DFT results

Mg₆Ni₂Ag in P3̄m1 | GGA-PBEsol | bulk elastic modulus 64 GPa
CdInBr₃ in Pnma, at the lattice parameters of MgInBr₃ | GGA-PBEsol | CBM effective mass 0.57 m₀
AgAuNiSn in P3m1 | rSCAN | near-Fermi-level density of states (DOS, window half-width ≈ 0.2 eV) 0.360 states/eV per atom | Fermi velocity averaged over the Fermi surface 6.304 10⁵ m/s
Li₂SrCaMg₂Si₂N₆ in C2 | GGA-PBEsol | CBM effective mass 0.38 m₀
Na₂ZnSiTe₄ in I4̄ | GGA-PBEsol | CBM effective mass 1.42 m₀
BaHfSe3 in I4/mcm | r²SCAN | ΔH_f -1.9 eV atom⁻¹
Y₂HgAl in P4/mmm | MS1 | near-Fermi-level density of states (DOS, window half-width ≈ 0.2 eV) 0.496 states/eV per atom | Fermi velocity averaged over the Fermi surface 4.429 10⁵ m/s
MgSnBi₂ in P4/mmm | rSCAN (remark: doubtful: it includes the strain energy of another functional's geometry) | ΔH_f 0.1 eV atom⁻¹
Cs₂CaPb₂Te₄ in C2/m | r²SCAN | hole eff. mass (directional harmonic avg.) 1.111 m₀
Ge₃Sn₄ in P3̄m1 | LDA | calculated band gap E_g 0.0 eV
C₁₂H₂₀CoN₂O₁₂ in C2/m, at a pressure of 1 GPa | rVV10 | maximum distance from C to its first-shell neighbors 1.504 Å | relative volume change -4.475 %
Föppl-structure dilithium peroxide | G0W0+BSE | electron–hole binding energy of the lowest direct excitonic state 2.551 eV | energy of the lowest optically active exciton 4.176 eV | 589 nm refractive index with excitonic contributions included 1.606